Calculated properties

| Crystal | Symmetry | System | Method | Remark | Result |
|---|---|---|---|---|---|
| SrCoS2O8 | C2/m | on the lattice of BaCoS2O8 | r²SCAN+rVV10 | - | maximum site-projected spin moment 2.647 Bohr magnetons |
| TiTa2Nb3 | P4/mmm | +3% uniaxial strain along [110], other dimensions held | HSE06 | without LO-TO splitting | highest-frequency Γ mode without LO–TO splitting 197 1/cm |
| ZrIn3 | I4/mmm | -1.2% biaxial strain in the (001) plane | LDA | - | DOS within ~0.2 eV of EF 0.316 states/eV per atom; ⟨vF⟩ 6.857 10⁵ m/s; E_strained − E_unstrained 4.776 meV/atom; average in-plane normal stress (+ tensile, − compressive) -2.823 GPa |
| TiGa2Al | I4/mmm | - | TM | - | volume 15.1 A^3/atom |